Computed values

AlCr$_3$Nb$_2$ (R$\bar{3}$m, no. 166), $\mathrm{Al_{Cr}}^{0}$ center, 24-atom cell, from the pure elements by PET-OMat-S (machine-learned potential) -> defect formation enthalpy ΔH$_f$ -0.1 eV
YMg$_6$Ca$_2$ (P6/mmm, no. 191), $\mathrm{Ca_{Mg}}^{0}$ center, 27-atom cell, from the pure elements by DFT-PBEsol -> defect formation enthalpy ΔH$_f$ 0.5 eV
Hf3Zr3C4N2 (P-3m1), neutral C-on-N antisite, 36-atom cell, from the pure elements by DFT-HSE06 (remark: doubtful: it includes the strain energy of another functional's geometry) -> defect formation enthalpy ΔH$_f$ 1.7 eV
SnGe$_2$SSe$_2$ (P3m1, no. 156), $\mathrm{Se_{Sn}}^{0}$ center (next to 3 S and 3 Se), 36-atom cell, from the pure elements by MACE-MPA-0 (machine-learned potential) -> defect formation enthalpy ΔH$_f$ 0.1 eV
Zr$_3$SeTe$_5$ (P3m1, no. 156), $\mathrm{H_{i}}^{0}$ center, 36-atom cell, from the pure elements by HSE06+D3(BJ) (remark: doubtful: it includes the strain energy of another functional's geometry) -> defect formation enthalpy ΔH$_f$ 1.0 eV
Al$_2$Ga$_3$InN$_6$ (P2, no. 3), $\mathrm{In_{Ga}}^{0}$ center (site 1 of 2), 24-atom cell, from the pure elements by r2SCAN-L (remark: doubtful: it includes the strain energy of another functional's geometry) -> defect formation enthalpy ΔH$_f$ 1.5 eV
SnGe$_5$N$_8$ (I$\bar{4}$, no. 82), $\mathrm{Sn_{Ge}}^{0}$ center (site 2 of 2), 28-atom cell, from the pure elements by N12 (remark: doubtful: it includes the strain energy of another functional's geometry) -> defect formation enthalpy ΔH$_f$ 0.5 eV
Ge$_{13}$C (I$\bar{4}$m2, no. 119), $\mathrm{v_{Ge}}^{0}$ center (site 5 of 7), 28-atom cell, C-rich by DFT-r2SCAN -> defect formation enthalpy ΔH$_f$ 2.8 eV
Zr2Pd3Te10 (P-1), neutral Pd vacancy (site 1 of 2), 30-atom cell, from the pure elements by DFT-HSE06 (remark: doubtful: it includes the strain energy of another functional's geometry) -> defect formation enthalpy ΔH$_f$ 1.9 eV
La5Rh2Ge (Fmmm), neutral La-on-Rh antisite, 32-atom cell, from the pure elements by optB86b-vdW (remark: doubtful: it includes the strain energy of another functional's geometry) -> defect formation enthalpy ΔH$_f$ 2.7 eV
Cd7ZnS7Te (R3m), neutral Cd vacancy (site 6 of 7), 48-atom cell, from the pure elements by DFT-PBEsol -> defect formation enthalpy ΔH$_f$ 3.6 eV
Pb$_2$SeTe (I4$_1$/amd, no. 141), $\mathrm{Se_{Pb}}^{0}$ center, 32-atom cell, from the pure elements by DFT-HSE06 (remark: doubtful: it includes the strain energy of another functional's geometry) -> defect formation enthalpy ΔH$_f$ 2.5 eV